Calculated properties

1. (101) face of α-cristobalite (SiO2) bearing 4.9 OCH3 groups per square nanometer, reaction SiMe3(NMe2) → SiMe3* + NMe2* (opening one of the surface's Si-O bonds; SiMe3(NMe2) = (dimethylamino)trimethylsilane), 1.63 nm² supercell: HSE06-D3(BJ)//r2SCAN+rVV10 (remark: r2SCAN+rVV10 missed its lab check on barriers; a lower path may exist; a lower, reacted state exists) energy barrier with respect to the adsorbed state 3.29 eV
2. hydrogen-terminated silicon (100)-(2×1) with one hydrogen atom at each end of every dimer, band of the Si-H stretch of SiH bonded to three Si (one mode per cell) at the reacting site before the step Si-H* + AlMe3 → Si-AlMe2* + CH4, cell area 1.2 nm²: rev-vdW-DF2 (remark: not checked against measurements) infrared band strength per cell for out-of-plane polarisation 17 km/mol
3. LuCuSn (space group P6_3mc, No. 186), relaxed using the r2SCAN functional: HSE areal ballistic conductance for transport normal to the (0001) plane 0.0844 ×10¹⁵ S/m², areal ballistic conductance for transport normal to the (10-10) plane 0.144 ×10¹⁵ S/m², areal ballistic conductance for transport normal to the (11-20) plane 0.147 ×10¹⁵ S/m², areal ballistic conductance for transport normal to the (10-11) plane 0.134 ×10¹⁵ S/m²
4. AlN, oxygen substituting for nitrogen next to silicon substituting for aluminum, charge 0, atom: O with 3 Al at 1.77 to 1.81 Å, part of the defect: HSE06 ΔSCF on r2SCAN geometries (remark: such values missed their lab check) O 1s core-level binding energy shift relative to substitutional O on the N site in charge state +1 -2.74 eV
5. amorphous InGaZnO4 of low density (5.53 g/cm³), O atom (bonded to 2 In, 1 Ga and 1 Zn; 2.50 Å from the defect) at an O vacancy holding two H (charge +2; as one H on metal and a hydroxyl; the missing O was bonded to 4 In; nearest metals In at 2.3 Å, In at 2.3 Å, In at 2.3 Å, In at 2.6 Å and Ga at 3.6 Å): LAK on r2SCAN geometries (remark: such values missed their lab check; a learned potential made the glass) ¹⁷O QCC (C_Q) 3.02 MHz
6. Al3Sc (space group Pm-3m, No. 221), hafnium on an aluminum site at an antiphase domain boundary lying on (111), R = 1/2[1-10]: r²SCAN Bader charge of Hf at the site nearest the fault plane 0.34 e, shortest interatomic distance from Hf at the site adjacent to the fault plane (closest site) 2.835 angstrom, hafnium Bader net charge away from the fault (bulk-like site) 0.38 e, distance between Hf and its closest neighboring atom, far from the fault 2.879 angstrom, V_rel (far from the fault) 11.2 Å3
7. SiO adsorbed on Si-terminated hexagonal MoSi2(10-11): detailed balance with unit sticking on RPBE//rev-vdW-DF2 (remark: the same calculation in rev-vdW-DF2 missed its lab check on binding energies) log10 of the rate constant for desorption in s⁻¹ at 200 °C -4.1, log10 of the rate constant for desorption in s⁻¹ at 300 °C -0.5, log10 of the rate constant for desorption in s⁻¹ at 400 °C 2.0
8. bare NiO(100) surface, reaction Ni(Me2amd)* + H(Me2amd)(g) → Ni(Me2amd)2* + H* (on O) (Me2amd = N,N'-dimethylacetamidinate) at a top Ni atom (originally bonded to 5 O), 1.38 nm² surface cell: HSE06-D3(BJ)//r2SCAN+rVV10 (remark: not checked against measurements; crowded by its periodic images) ligand-uptake reaction energy -0.80 eV
9. gaseous Co(triaz)2, triaz: 1,3-diisopropyltriazenido: PBE0-D3(BJ) (remark: a ground state's spin is unsure) d_Co-N (central atom-ligand bond) 2.014 angstrom, partial charge on the central Co from IAO population analysis 1.12 e, atoms-in-molecules (AIM) charge of the central Co atom 1.23 e
10. reaction SbFCl2⁺(g) → SbFCl(g) + Cl⁺(g): ωB97M-V//ωB97X-D3(BJ) (remark: not checked against measurements) ΔE of dissociation at 0 K 5.72 eV
11. generalized stacking fault at half of the 1/6[11-2] displacement on (111) in a random fcc Al0.667Zn0.333 alloy, before any segregation: r²SCAN (remark: not checked against measurements) GSF energy 181 mJ/m²
12. Mg at a Σ = 5 (001) twist boundary in bcc Mo, 1 solute atom per 0.99 nm²: GGA-PBEsol (remark: the same calculation in r2SCAN missed its lab check) energy change on moving the solute from a substitutional site in bulk Mo to the most stable segregation site -0.26 eV
13. sapphire (Al2O3), phosphorus substituting for aluminum, spin-polarized, total moment 1 μB at charge state +1 and 0 μB at charge state 0: HSE (remark: one charge is never the lowest (negative U); such values missed their lab check) reorganization energy in charge state +1, from the optimized geometry of charge state 0 1.69 eV, mean number of phonons emitted (Huang–Rhys factor) on relaxing in charge state +1 from the charge 0 geometry 23, effective phonon frequency ħΩ for charge state +1 in the +1/0 configuration coordinate diagram 66 meV, reorganization energy in charge state 0, from the optimized geometry of charge state +1 1.85 eV, mean number of phonons emitted (Huang–Rhys factor) on relaxing in charge state 0 from the charge +1 geometry 26, effective phonon frequency ħΩ for charge state 0 in the +1/0 configuration coordinate diagram 67 meV
14. otherwise H-covered 4H-SiC(0001) with bilayer steps, reaction H(g) + SiH3* → SiH2* + H2(g) (abstraction by a radical) at a surface C atom at a step's edge, a neighbouring C bears H, 2.62 nm² cell: r2SCAN+rVV10 (remark: this method missed its lab check on barriers; no saddle was found) activation barrier relative to the start of the reaction pathway 0.00 eV
15. Ir (space group Fm-3m, No. 225), substitutional Zn on the Ir site at the 1/2⟨110⟩ edge dislocation, 1/2⟨110⟩(111) slip system, dislocation line along ⟨112⟩, one defect every 9.4 Å along the dislocation: GGA-PBEsol nearest-neighbor distance of Zn at the dislocation core 2.59 angstrom, Löwdin charge on Zn at the dislocation core 1.01 e, lowest-energy site to core center distance 3.4 angstrom, Voronoi excess volume of its most favourable core site before segregation 8.3 %
16. HfSi (space group Pnma), interstitial C: RPBE + defect scattering theory (remark: not checked against measurements; only the initial slope, as a whole at.% may add far less; spin-orbit coupling would change it) direction-averaged residual resistivity per atomic percent in the dilute limit 60.0 μΩ cm per at.%
17. gas-phase ion-pair formation e⁻ + IrCp(PH3) → IrCp⁻ + PH3⁺ + e⁻: PBE0-D3(BJ)//ωB97X-D3(BJ) (remark: not checked against measurements) thermodynamic energy threshold E_thr at 0 K 11.08 eV
18. aqueous [MoO2(C4H3O6)(OH)(H2O)]²⁻, distorted octahedral, singlet, ligand bound by 1 alcohol O and 1 carboxyl O, protonated at alcohol O; ligand, in any protonation state: L-tartrate: B3LYP-D4/C-PCM with no outer waters length of the O–H bond to the most positive H atom 0.969 angstrom, ZPVE 326.9 kJ/mol, coordination number of molybdenum 6
19. interstitial H in amorphous In-Ga-Zn oxide (In:Ga:Zn = 4:2:3), charge +1, as a hydroxyl whose O is bonded to Zn at 2.03 Å, Zn at 2.05 Å, In at 2.26 Å, with the next O 2.06 Å from H: r²SCAN (remark: a learned potential made the glass; this method's wavenumbers just missed their lab check) ω(O-H), harmonic stretch 3478 cm-1, r(O–H) 0.979 angstrom, Bader charge of the hydrogen atom 0.59 e
20. post-reaction complex of the ligand exchange HfCl4 + Al(C2H5)3 → Hf(C2H5)Cl3 + Al(C2H5)2Cl in the gas phase, in the singlet electronic state: ωB97X-D3(BJ) S − ΣS(free reactants) at 298 K, 1 bar -168.0 J/(mol K), Cl–Al distance for the extra bond between the two reactants 2.30 angstrom, MBO of the extra Cl–Al bond between the two reactants 0.61, sum of Hirshfeld atomic charges Σq over the fragment from reactant 1 0.04 e
21. N at the coincidence interface of Mo(110) with N-terminated WC-type TaN(0001), solute coverage 1 atom per 1.05 nm², 15:14 coincidence cell, 0.4° rotation, TaN strained 1.4% and -0.7%: GGA-PBEsol (remark: the same calculation in r2SCAN missed its lab check; an idealized interface, with no sites tried inside the TaN; the fracture surfaces are metastable) Δ(2γ_int) per solute atom in the Rice-Wang model, solute on the TaN fracture surface (negative = embrittling) 2.63 eV
22. vacuum-separated HfO2 (111) slab containing 3 cation planes and constructed from the non-centrosymmetric orthorhombic structure (space group Pca2_1), Ps along c, 1 × (F⁻ adsorbed on the + face, F replacing O on the − face) per cell of area 45 Å²: r2SCAN+rVV10 (remark: not checked against measurements) interlayer spacing between cation layers 1 and 2 (numbered from the positively polarized surface) 2.948 angstrom, interlayer spacing between cation layers 2 and 3 (numbered from the positively polarized surface) 2.926 angstrom
23. gas-phase ligand exchange Rh(C2H4)2Cp + AlH3 → RhH(C2H4)2 + AlH2Cp: transition-state theory with Eckart tunneling on PBE0-D3(BJ)//ωB97X-D3(BJ) (remark: not checked against measurements) common logarithm of the high-pressure limiting rate coefficient in cm³ molecule⁻¹ s⁻¹ at 100 °C -17.8, common logarithm of the high-pressure limiting rate coefficient in cm³ molecule⁻¹ s⁻¹ at 200 °C -16.0, common logarithm of the high-pressure limiting rate coefficient in cm³ molecule⁻¹ s⁻¹ at 300 °C -15.5, common logarithm of the high-pressure limiting rate coefficient in cm³ molecule⁻¹ s⁻¹ at 400 °C -15.3
24. 180° DW on (100) in o-ZrO2 (Pca21), with the tetragonal pattern reversed and the polar layers in register, strained across the polar axis by 0% along a and -1.5% along b: LDA on r2SCAN+rVV10 geometries (remark: not checked against measurements) domain wall formation energy per unit area 194 mJ/m², coherent wall-motion barrier per step with O passing through the cation plane 38.9 mJ/m²